| Formula | Case | Method | Remark | Highest filled level relative to the polar Pca21 film's (aligned at the anions) [eV] | Lowest empty level relative to the polar Pca21 film's (aligned at the anions) [eV] |
|---|---|---|---|---|---|
| Hf$_{0.5}$Zr$_{0.5}$O$_2$:Er (6.25 cat%) in the monoclinic P21/c phase with compensating V_O on 1.56% of sites | Hf$_{15}$Zr$_{15}$Er$_2$O$_{63}$ SQS supercell, one configuration, matched to the polar phase's (111) plane at +2% biaxial strain, own lowest-energy orientation | HSE06 on r2SCAN+rVV10 geometries | not checked against measurements; 4f levels left out | -0.17 | 0.10 |
| tetragonal polymorph of Hf$_{0.5}$Zr$_{0.5}$O$_2$ (P42/nmc) with titanium replacing 12.5% of the host cations | Hf$_{14}$Zr$_{14}$Ti$_4$O$_{64}$ SQS supercell, one configuration, matched to the polar phase's (111) plane at +2% biaxial strain, own lowest-energy orientation | HSE06 on r2SCAN+rVV10 geometries | not checked against measurements; the tetragonal cell is distorted, and is tetragonal only on average | -0.03 | 0.09 |
| tetragonal (P42/nmc) ZrO2 with N on 3.12% of the anion sites and compensating vacancies on 1.56% of the O sites | clamped to the polar phase's (111) plane at +2% biaxial strain, in its own lowest orientation, Zr32O61N2 cell | HSE06 on r2SCAN+rVV10 geometries | not checked against measurements; the tetragonal cell is distorted, and is tetragonal only on average | 0.06 | 0.46 |
| polar orthorhombic Hf$_{0.5}$Zr$_{0.5}$O$_2$ (space group 29) with cation-site Zn at 3.12% and compensating O vacancies on 1.56% of the O sublattice | Zr$_{16}$Hf$_{15}$ZnO$_{63}$ SQS supercell, one configuration, matched to the polar phase's (111) plane at +2% biaxial strain, own lowest-energy orientation | HSE06 on r2SCAN+rVV10 geometries | not checked against measurements | 0.00 | 0.00 |
| polar orthorhombic ZrO$_2$ (space group 29) with cation-site La at 6.25% and compensating O vacancies on 1.56% of the O sublattice | Zr$_{30}$La$_2$O$_{63}$ SQS supercell, one configuration, matched to the polar phase's (001) plane at -1% biaxial strain, own lowest-energy orientation | HSE06 on r2SCAN+rVV10 geometries | not checked against measurements | 0.00 | 0.00 |
| polar orthorhombic (Pca21) ZrO2 with Ti on 12.5% of the cation sites | clamped to the polar phase's (001) plane at +2% biaxial strain, in its own lowest orientation, one quasi-random Zr28Ti4O64 cell | HSE06 on r2SCAN+rVV10 geometries | not checked against measurements | 0.01 | -0.01 |
| polar orthorhombic (Pca21) ZrO2 with Ga on 6.25% of the cation sites and compensating vacancies on 1.56% of the O sites | clamped to the polar phase's (111) plane at +3% biaxial strain, in its own lowest orientation, one quasi-random Zr30Ga2O63 cell | HSE06 on r2SCAN+rVV10 geometries | not checked against measurements; the polar phase is strongly distorted; the best-oriented polar phase is strongly distorted | 0.00 | 0.00 |